First-principles data

| Compound | Case | Method | Remark | Result |
|---|---|---|---|---|
| α-cristobalite SiO2(101) with 4.9 single silanols per nm² | etch step (*CH2)(*O)2SiF + HF(g) + NH3(g) → (*CH2)(*O)SiF2 + *OH + NH3(g) (HF breaking the Si-O back bond, with NH3 as the proton's relay; CH2 in place of one of the site's O neighbours), 1.63 nm² cell | HSE06-D3(BJ)//r2SCAN+rVV10 | not checked against measurements; a lower adsorbed state, with the proton already passed, may exist | co-adsorption energy of the two reactant molecules (negative if bound) -1.47 eV |
| H-terminated Si(110) (one H per surface Si atom) | etch step (*Si)(*SiH)2SiH + HF(g) + HF(g) → (*Si)(*SiH)2SiF + HF(g) + H2(g) (HF replacing H, with a second HF as the proton's relay), in-plane cell area of 1.25 nm² | r2SCAN+rVV10 | not checked against measurements | co-adsorption energy of the two reactant molecules (negative if bound) -0.55 eV; overall reaction energy (isolated reactants to isolated products) -1.01 eV; energy of the adsorbed products relative to the separated reactants -1.35 eV; energy change on desorption of both gaseous product molecules 0.34 eV |